amorphous InGaO_x (In/Ga = 1/1), O atom (bonded to 1 In and 2 Ga; 3.59 Å from the defect) at an O vacancy (charge +2; the missing O was bonded to 1 In and 2 Ga; nearest metals Ga at 1.8 Å, In at 2.3 Å, Ga at 2.7 Å, Ga at 2.8 Å and In at 3.2 Å)
functional: DFT-r2SCAN
remark: not checked against measurements; a learned potential made the glass; includes a lasting rearrangement of the glass; without the cell's charged background, about 0.2 eV higher per unit of positive charge; with the core hole its sign may differ
initial-state O 1s core-level shift (CLS) from the mean O binding energy in the defect-free film: -0.79 eV
change in the atom's initial-state O 1s binding energy on introducing the defect: -0.29 eV

amorphous In-Ga-Zn oxide (In:Ga:Zn = 2:2:1), O atom (bonded to 2 In and 2 Zn; 3.12 Å from the defect) at interstitial H (charge -1; as H on metal; nearest metals In at 1.8 Å, Ga at 1.9 Å, Zn at 3.3 Å, In at 3.4 Å and In at 3.4 Å)
functional: DFT-r2SCAN
remark: not checked against measurements; a learned potential made the glass; usually not the lowest form at this charge; includes a lasting rearrangement of the glass; without the cell's charged background, about 0.2 eV higher per unit of positive charge; with the core hole its sign may differ
initial-state O 1s core-level shift (CLS) from the mean O binding energy in the defect-free film: -0.16 eV
change in the atom's initial-state O 1s binding energy on introducing the defect: -0.03 eV